1. Cs2RbTlF4 (P2/m): HSE12s lowest zone-center optical phonon frequency (negative if imaginary) -37.73 1/cm
2. InLaLi₂O₄ (I4̄2m): HSEsol lowest zone-center optical phonon frequency (negative if imaginary) 161.1 1/cm
3. Sn₂TiS₃Se₃ (P3m1), constrained to the ZrSn₂S₃Se₃ lattice: HSE06+D3(BJ) lowest zone-center optical phonon frequency (negative if imaginary) 23.30 1/cm
4. ordered Ba₂CdSb₁.₅P₀.₅ (Cm), constrained to the Ba₄Zn₂Sb₃P lattice: r2SCAN meta-GGA lowest zone-center optical phonon frequency (negative if imaginary) 48.33 1/cm
5. InCuTi (P6₃mc), constrained to the HfCuIn lattice: SevenNet-l3i5 (machine-learned potential) (remark: doubtful: it relaxed to a cell whose proportions differ from the given one's by over 8%) lowest zone-center optical phonon frequency (negative if imaginary) 72.09 1/cm
6. NiCoHfSi₂ (I4̄m2): HSE12 lowest zone-center optical phonon frequency (negative if imaginary) 137.7 1/cm
7. CaTlO6I (P312), on the lattice of BaTlO6I: r2SCAN+D3(BJ)-ATM lowest zone-center optical phonon frequency (negative if imaginary) 18.09 1/cm, mean electronic dielectric constant ε_∞ 3.524, directionally averaged long-wavelength refractive index 1.877
8. Al₄N₃As (P3m1), pressure: 3 GPa: HSE06 hybrid DFT lowest zone-center optical phonon frequency (negative if imaginary) -34.97 1/cm